| Crystal | Space group | Case | Method | Remark | Result |
|---|---|---|---|---|---|
| MnFeN2 | P-4m2 | double counting: fixed, bands: r2scan, kelvin: 600 | r2SCAN+DMFT at 600 K with a fixed double counting, paramagnetic, with an assumed rate for phonons | with mostly assumed scattering | ρ_DMFT(600 K) 88 micro-ohm cm |
| MnFeGe₂ | P2₁, monoclinic | - | r²SCAN | - | bulk modulus K 95 GPa |
| CsScTe₂ | R3̄m, rhombohedral | temperature: 900, bands: hse06, carriers: electrons, doping: 19 | phonons at Γ and the response to a field (r2SCAN) | - | static dielectric constant εs (AMSET input) 14.1; effective polar optical phonon energy 21 meV |
| ordered CdTe₀.₈₇₅Se₀.₁₂₅ | F4̄3m, cubic | - | DD-RSH-CAM with spin-orbit coupling | - | calculated bandgap energy 1.50 eV |